According to r2SCAN+rVV10, Cu substituting for Ni in NiIn2Te4 (space group I-4) (1 in 5) has a DOS near EF (about ±0.4 eV) of 0.679 states/eV per atom. At the LDA level, Sn_{Ti} (next to 3 C and 3 N) in CMo2N3Ti2 (space group P3m1, trigonal) (1 in 8) (remark: doubtful: the cells may differ in a second way, such as a distortion that only some of them made, so their differences needn't come from the stated change) shows a DOS near EF (about ±0.4 eV) of 0.427 states/eV per atom and a net μ_spin per cell of 0.000 Bohr magnetons. According to HSE, Ba5Ga5Sn (space group P-6m2) has a DOS near EF (about ±0.4 eV) of 0.319 states/eV per atom. According to GGA-PBEsol, Mo_{Hf} in HfNb2P (space group Cmcm, orthorhombic) (1 in 6) has a DOS near EF (about ±0.4 eV) of 0.517 states/eV per atom. At the HSE12 level, BCr5Si3 (space group P6_3/mcm, hexagonal) shows a DOS near EF (about ±0.4 eV) of 0.176 states/eV per atom, a spin polarization around the Fermi energy of -7.53 % and a maximum local spin moment of 2.168 Bohr magnetons. At the r²SCAN level, Cr4KO8 (space group I4/m, tetragonal) shows a DOS near EF (about ±0.4 eV) of 0.288 states/eV per atom, a spin polarization around the Fermi energy of 100 % and a maximum local spin moment of 2.071 Bohr magnetons. According to TM, Ca6LaTe8 (space group I4/mmm, tetragonal) has a DOS near EF (about ±0.4 eV) of 0.398 states/eV per atom. At the r2SCAN+rVV10 level, neutral V_{Mg} in HfMgSc2 (space group R-3m, rhombohedral) (36-atom cell) shows a DOS near EF (about ±0.4 eV) of 1.198 states/eV per atom.